According to r2SCAN, NbNi2Al in P4/mmm has a volume of 12.8 Å³/atom.